tetragonal Nb3Si2 (P4/mbm) by LDA -> density of states within about 0.2 eV of the Fermi energy 0.720 states/eV per atom
monoclinic strontium mononitride (C2/m), sheared by +2.25% between the [100] and [010] axes by GGA-PBEsol -> density of states within about 0.2 eV of the Fermi energy 0.523 states/eV per atom, ΔE vs. the undeformed cell 0.664 meV atom⁻¹, stress in shear 0.454 GPa
BaNi2Si (R3m) by GGA-PBEsol -> density of states within about 0.2 eV of the Fermi energy 0.836 states/eV per atom
FeIr7 (Fm-3m) by GGA-PBEsol (remark: not the ground state) -> density of states within about 0.2 eV of the Fermi energy 1.085 states/eV per atom, spin polarisation near the Fermi level 26.14 %, max. atomic spin moment ms 2.636 Bohr magnetons
tetragonal CuNi2Sn (P4/mmm), in the Pd2CuSn lattice by LDA (VWN) -> density of states within about 0.2 eV of the Fermi energy 0.661 states/eV per atom, mean Fermi velocity ⟨vF⟩ 4.058 10⁵ m/s, max. atomic spin moment ms 0.000 Bohr magnetons
orthorhombic Ga2LaPd (Cmcm) by BEEF-vdW -> density of states within about 0.2 eV of the Fermi energy 0.740 states/eV per atom
tetragonal Ge2IrLaMg (I-4m2), uniaxial [001] strain of +3.6%, laterally clamped by GGA-PBEsol -> density of states within about 0.2 eV of the Fermi energy 0.486 states/eV per atom, ΔE vs. the undeformed cell 13.19 meV atom⁻¹, σ (uniaxial, tension positive) 6.035 GPa
YScAu2Si2 (P3m1), at 8 GPa by WC -> density of states within about 0.2 eV of the Fermi energy 0.395 states/eV per atom
InAl2Ga2N3As2 (Cm) by GGA-PBEsol -> density of states within about 0.2 eV of the Fermi energy 0.053 states/eV per atom
tetragonal Au3FeTi4 (P4/mmm), +0.75% isotropic strain within the (110) plane by GGA-PBEsol -> density of states within about 0.2 eV of the Fermi energy 1.126 states/eV per atom, ΔE vs. the undeformed cell 0.883 meV atom⁻¹, avg. in-plane stress (+ = tension) 1.400 GPa
TiTe2 (P63mc) by rSCAN -> density of states within about 0.2 eV of the Fermi energy 0.442 states/eV per atom
tetragonal BaCuLaMg2 (P4/mmm) by BEEF-vdW -> density of states within about 0.2 eV of the Fermi energy 1.027 states/eV per atom
orthorhombic CoIr2W (Ama2) by GGA-PBEsol -> density of states within about 0.2 eV of the Fermi energy 0.720 states/eV per atom, G_VRH 183.9 GPa, VRH Young's modulus 471.3 GPa, ν (Hill average) 0.281, polycrystalline longitudinal sound velocity 5.575 km s⁻¹, polycrystalline transverse sound velocity 3.077 km s⁻¹
tetragonal Ir2PtZr (P4/mmm) by LDA -> density of states within about 0.2 eV of the Fermi energy 0.461 states/eV per atom, mean Fermi velocity ⟨vF⟩ 5.992 10⁵ m/s
rhombohedral AuIrMg4Rh2 (R-3m) by MS2 -> density of states within about 0.2 eV of the Fermi energy 0.369 states/eV per atom
monoclinic titanium tritelluride (P21/m) by r2SCAN+D3(BJ) -> density of states within about 0.2 eV of the Fermi energy 0.316 states/eV per atom